trigonal HfTa2CN2 (P3m1) / GGA-PBE / density of states within about 0.2 eV of the Fermi level 0.380 states/eV per atom
zinc-blende cadmium telluride / PBEsol on HSE06 bands + spin-orbit coupling / electron mobility at 300 K (mean over directions) 1282 cm²/(V s) / electron mobility at 300 K (in the strained plane, on average) 1282 cm²/(V s) / electron mobility at 300 K (normal to the strained plane) 1282 cm²/(V s) / hole mobility at 300 K (mean over directions) 100.6 cm²/(V s) / hole mobility at 300 K (in the strained plane, on average) 100.6 cm²/(V s) / hole mobility at 300 K (normal to the strained plane) 100.6 cm²/(V s) [measured: electron mobility = 1050 cm²/(V s) (zincblende, 300 K, high purity), hole mobility = 100 cm²/(V s) (zinc blende, approximate)]